{"compound": "diamond cubic Si", "space_group": "Fd-3m", "system": "Cu on Si's site, charge +1, spin 1, about C3v symmetry, nucleus: Si with 4 Si at 2.36 Å, 7.7 Å from the atom with the most spin, mean of 6 alike", "method": "DD-PBE0 on HSE06 geometries", "remark": "the ground state is unsure; the isotropic part lacks core polarization", "isotropic ²⁹Si hyperfine parameter A_iso [MHz]": -1.82, "anisotropic HF interaction constant b for ²⁹Si (defined by A∥ = a + 2b) [MHz]": -1.01}
{"compound": "4H-SiC", "system": "complex of an O substitutional on C and an O substitutional on C, 4H polytype, charge -1, spin 1/2, on the hexagonal site of C and the hexagonal site of C, about C1 symmetry, nucleus: Si with 1 O at 1.67 Å, 2 C at 1.87 to 1.88 Å and 1 Si at 2.35 Å, 2.92 Å from the atom with the most spin", "method": "PBEsol on HSE06 geometries", "remark": "the isotropic part lacks core polarization", "isotropic ²⁹Si hyperfine parameter A_iso [MHz]": -26.4, "anisotropic HF interaction constant b for ²⁹Si (defined by A∥ = a + 2b) [MHz]": -4.68}